Simulation summary

MgZrAu₂ (P6₃/mmc) / HSE06 / computed band gap: 0.0 eV
ordered Mg₀.₇₅Zn₀.₂₅O (Cmmm) / GLLB-SC / computed band gap: 6.1 eV